First-principles data

| crystal | space group | system | method | remark | result |
|---|---|---|---|---|---|
| one Cd atom on free-standing graphene with a six-atom hole (one ring) whose 6 rim atoms each carry one H | - | at the transition state for passing through | r2SCAN+rVV10 | - | out-of-plane distance from the center plane of the sheet 0.00 angstrom; Cd Bader charge 0.25 e; Hirshfeld spin population of Cd, N↑ − N↓ 0.00 μ_B; total spin magnetic moment 0 μ_B; nearest-neighbor Cd–H distance 2.15 angstrom; deformation energy, E_def, of the 2D sheet 1.09 eV |
| SiI₃ on the Si-terminated (10-12) surface of TaSi₂ | - | - | rev-vdW-DF2 | some starts fell apart, so it may be short-lived | net charge of the adsorbed species by Bader analysis -0.45 e; work-function difference between the surface with and without the adsorbate, one adsorbate per 1.53 nm² 0.07 eV; highest harmonic wavenumber of the adsorbate 353 cm⁻¹ |
| monoclinic HfO₂ | P2₁/c, No. 14 | Sc_Hf–Hᵢ pair, total magnetic moment 1 μB for q = -1 and 0 μB for q = -2 | HISS + one-dimensional multiphonon theory with HSE06 coupling | one charge is never the lowest (negative U); the pair isn't bound at some charges; one vibration describes it poorly; the carrier changes its orbital on the way; from an extrapolated curve; such values missed their lab check badly, and real capture can be far faster | direct nonradiative multiphonon electron capture cross section at T = 300 K, initial charge state -1 4.6e-19 cm² |
| exchange reaction B(CH₃)₃(g) + Si₂H₆(g) → BH(CH₃)₂(g) + CH₃SiH₂SiH₃(g) | - | - | transition-state theory with Eckart tunneling on CCSD(T)//ωB97X-D3(BJ) | not checked against measurements | log10 rate constant (cm3 molecule-1 s-1, 100 °C, high-P limit) -31.4; log10 rate constant (cm3 molecule-1 s-1, 200 °C, high-P limit) -27.9; log10 rate constant (cm3 molecule-1 s-1, 300 °C, high-P limit) -25.5; log10 rate constant (cm3 molecule-1 s-1, 400 °C, high-P limit) -23.9 |
| aqueous cleavage of the Si-H bond of Si(OH)-H on an edge of a ten-atom cage cut from silicon and capped with H, as on a (100) face (a cluster model of silicon) by HF | - | with 3 extra explicit water molecules and 1 M etchant, via an associative route | PBE0-D3(BJ)/SMD//B3LYP-D4 | this method missed its lab check | Gibbs free energy of association of the separated reactants into the reactant complex at 25 °C 10.6 kJ/mol; relative Gibbs free energy of TS1 (Si-F bond forming and 2 H transfers, 25 °C, separated reactants set to zero) 51.9 kJ/mol; ΔG_IM relative to the sum of the isolated reactants (adduct intermediate, T = 25 °C) 51.4 kJ/mol; ΔG_TS2 (Si-H breaking + H transfer, T = 25 °C, relative to the free reactants) 60.4 kJ/mol; Gibbs energy ΔG of the post-reactive complex relative to the reactants at infinite separation (25 °C) -62.7 kJ/mol |
| W(100) with one W atom 3.1 Å below the surface replaced by Ag | - | - | BEEF-vdW on rescaled rev-vdW-DF2 geometries | the same calculation in rev-vdW-DF2 missed its lab check on pure metals | substitution energy E_sub (Ag on the W site, elemental solid reference states) 2.73 eV; seg. energy (ref. like site at depth 4.6 Å, negative favors this site) -0.04 eV |
| a-Si₃N₄ with an areal density of 4.3 per nm² for NH₂ and 4.3 per nm² for NH | - | reaction N-H* + MoO2Cl2 → N-MoO2Cl* + HCl at a full inhibitor layer of CF3C2H4SH (bound by CF3C2H4SH + NH2* → C3H4SF3* + NH3; 3.4 per nm²), less one molecule per cell,, in-plane cell area 1.16 nm², pressure of the gas 10 Pa | transition-state theory on r2SCAN+rVV10 | not checked against measurements; a lower path may exist; its edge-sharing tetrahedra may be unusually reactive; one patch of a glass that a learned potential made; the reference layer relaxed to a lower form; the slab has a lower form; with estimated vibrations | log₁₀ of the net reaction rate per surface site (s⁻¹) at 250 °C, side reactions ignored -2.7; log₁₀ of the net reaction rate per surface site (s⁻¹) at 400 °C, side reactions ignored -2.3; log₁₀ of the net reaction rate per surface site (s⁻¹) at 550 °C, side reactions ignored -2.0 |
| amorphous InGaZnO₄ with a low mass density of 4.75 g cm⁻³ | - | O atom (bonded to 2 In and 1 Ga; 3.31 Å from the defect) at interstitial H (charge +1; as a hydroxyl; nearest metals Zn at 2.6 Å, Zn at 2.6 Å and In at 3.1 Å) | r²SCAN | such values missed their lab check; a learned potential made the glass | oxygen-17 quadrupolar coupling C_Q 4.28 MHz; electric-field-gradient (EFG) asymmetry η 0.61 |
| bare wurtzite ZnO(10-10) | - | ordered monolayer of the phosphonic acid C18H39O3P (R-PO(OH)2 → RPO3H* + H*, R = octadecyl, H* on a surface anion), 2.39 molecules per nm², 2 per cell | rev-vdW-DF2 | protons moved, so the layer isn't quite the equation's product | count of tail torsion angles in the gauche state 0 per cell; average number of bonds to the surface 2 per molecule; mean d(O_mol–Zn_surf) 1.95 angstrom |
| clean Si(111)-2×2 with adatoms | - | band of the symmetric P-H stretch of PH2 bonded to Si (one mode per cell) at the reacting site after the step PH3(g) → PH2* + H* (at an adatom and the nearest rest atom (bare Si and bare Si)), A_cell = 1.5 nm² | r2SCAN+rVV10 | the product may have lower forms | vibrational frequency in the harmonic approximation 2350 cm⁻¹; anharmonic wavenumber estimated from a Morse potential 2258 cm⁻¹; harmonic vibrational frequency upon H-to-D isotopic substitution 1685 cm⁻¹ |
| aqueous HF + Ti(OH)₃(OTiF(OH)₂) reaction that gives TiF₂(OH)₂ + Ti(OH)₄ | - | in pure water, 1 M undissociated molecules, continuum solvation only | r2SCAN-D4/SMD//B3LYP-D4 | checked against only a few measurements; the continuum hydrates HF too weakly | reaction free energy at 25 °C -33.7 kJ/mol |
| amorphous 3:1:2 indium-gallium-zinc oxide | - | O atom (bonded to 3 In; 3.32 Å from the defect) at interstitial H (charge +1; as a hydroxyl; nearest metals In at 2.6 Å, In at 2.6 Å, In at 2.7 Å, Ga at 2.8 Å and Ga at 2.9 Å) | HSE06 on r2SCAN geometries | such values missed their lab check; a learned potential made the glass | oxygen-17 quadrupolar coupling C_Q 4.74 MHz |